Simulation summary

SiO$_{2}$ (silica) (C2)
functional: DFT-PBEsol
electron effective mass: 0.59 m_e
expt.: SiO2 (amorphous): electron mass = 0.5 m_e (film, tunnelling effective mass, thermally grown thin oxide, Fowler-Nordheim tunnelling)

WSeS (tungsten sulfoselenide) (P-6m2), +2.4% biaxial (0001) strain at constant perpendicular cell length
functional: GFN1-xTB (tight binding)
remark: doubtful
electron effective mass: 1.18 m_e

Zn2SSe (P3m1), +3% biaxial strain in the (11-20) plane, other dimensions held
functional: DFT-r2SCAN
electron effective mass: 0.15 m_e

VTaO$_{5}$ (Pm)
functional: DFT-PBEsol
remark: doubtful
electron effective mass: 1.14 m_e

ZnIn$_{2}$Se$_{4}$ (zinc indium selenide) (Ama2)
functional: DFT-r2SCAN
electron effective mass: 0.14 m_e

cryolite-type sodium hexafluoroyttrate (P2$_{1}$/c)
functional: DFT-r2SCAN
electron effective mass: 0.59 m_e

Ag$_{2}$PbO$_{2}$ (silver plumbite) (C2/c), [100] axis strained uniaxially by -2%
functional: WC
electron effective mass: 0.44 m_e

Sc$_{2}$GeSiO$_{7}$ (Cm), +1.6% biaxial (001) strain at constant perpendicular cell length
functional: DFT-PBEsol
electron effective mass: 2.19 m_e